DFT results

Compound, Symmetry, Case, Theory, Remark, Result
alpha-NaFeO2-type HfSrN2, -, -, r2SCAN, -, ε_elec from r2SCAN 8.57
Y2BiO2, I4/mmm, -, r2SCAN, -, ΔHf -2.94 eV per atom
thortveitite-type Sc2Ge2O7, -, -, an optimally tuned hybrid (PBE-based), -, tuned short-range exact-exchange mixing parameter 32.0 %; Wannier function spread (tuning orbital) 0.86 Å²
WC-type ZrSe(21-30) surface, P-6m2, -, r2SCAN, -, specific surface energy 1.57 J/m^2
YAP (AlYO3), -, face: (1 2 1), a search for surface states (r2SCAN), -, calculated total in-gap energy width of surface states 1.74 eV; calculated extent of occupied surface states into the band gap 0.59 eV; calculated energy depth to which empty surface states extend into the bandgap 1.15 eV
Cd4Te3Se, Pmm2, Cu_Cd center, "the study of a defect (r2SCAN+rVV10, against HSE06's band edges, with one trapped carrier's self-interaction removed)", -, defect formation energy at mid-gap under the most favorable growth conditions 0.36 eV
AlTi53C27N27, P1, -, r2SCAN, -, net magnetization 0.00 Bohr magnetons per atom
hydrohalite (NaCl·2H2O), -, -, r2SCAN+rVV10, -, bulk modulus B0 23 GPa
BaPt2, Fd-3m, -, r2SCAN+rVV10, -, net magnetization 0.00 Bohr magnetons per atom
Cu6Ba2As3, P-62m, -, r2SCAN, -, ΔHf -0.49 eV per atom
MoZnBa2O6, Fm-3m, -, r2SCAN, -, ΔHf -2.59 eV per atom
Zn2VN3, Cmc21, -, r2SCAN+rVV10, -, cell volume per atom 11.4 Å³ per atom
beta-HfMo2O8, C2/c, -, G0W0@r2SCAN (with r2SCAN's spin-orbit coupling added), -, "calculated min. direct gap (G0W0, incl. SOC) 4.92 eV; calculated energy difference between the lowest direct and fundamental quasiparticle gaps (G₀W₀ including spin–orbit coupling) 0.10 eV"
AuNi4Sc, F-43m, -, r2SCAN, the magnetic order is undecided, net magnetization 0.20 Bohr magnetons per atom
MgHgSn2P4, I-4, -, r2SCAN+rVV10, -, ΔHf -0.20 eV per atom
Y5InSe4, I4/m, -, r2SCAN+rVV10, -, density 5.83 g/cm^3; energy relative to competing phases 0 meV per atom; E_coh 5.29 eV per atom; total density of states (TDOS) at EF 0.32 per eV per atom
Zr4Co7Ge6, Im-3m, (111) surface, RPBE, -, adsorption energy of atomic hydrogen at the GGA-RPBE level -0.71 eV
AlPd2Y, Fm-3m, -, r2SCAN, -, net magnetization 0.00 Bohr magnetons per atom
SnGa4Sb2Te, I-42m, -, r2SCAN+rVV10, -, density 5.50 g/cm^3; energy relative to competing phases 20 meV per atom; E_coh 3.13 eV per atom
NbScN2, P4/mmm, -, r2SCAN+rVV10, -, net magnetization 0.00 Bohr magnetons per atom
SnZrTe4, Cmc21, -, vdW-DF3-opt2, -, cell volume per atom 31.3 Å³ per atom
ThSrP2, P63/mmc, -, DD-RSH-CAM with spin-orbit coupling, -, "calculated smallest vertical gap relative to the band gap Eg, both from DD-RSH-CAM 0.17 eV"
BiOSe, I4/mmm, -, r2SCAN+rVV10, -, equilibrium crystal shape (ECS) elongation 1; flatness of the Wulff construction 1.13; area fraction of the dominant facet family in the Wulff shape 38 %; average surface energy of the equilibrium crystal shape 0.52 J/m^2; ΔEf (5 nm particle) -0.800 eV per atom; ECS sphericity 0.95
HfNiAl, P-62m, -, r2SCAN, -, cell volume per atom 15.4 Å³ per atom